{"formula": "3C-silicon carbide", "sg": "F-43m", "case": "nitrogen substituting for carbon next to boron substituting for carbon, 3C polytype, charge +1, spin 1/2, about Cs symmetry, nucleus: Si with 2 C at 1.87 Å, 1 B at 1.91 Å and 1 N at 1.92 Å, 1.91 Å from the atom with the most spin", "xc": "HSE06", "remark": "the isotropic part lacks core polarization", "²⁹Si A-tensor principal component of least magnitude [MHz]": 24.1, "²⁹Si A-tensor principal component of second-largest magnitude [MHz]": 24.5, "²⁹Si principal hyperfine coupling constant of largest magnitude [MHz]": 25.5}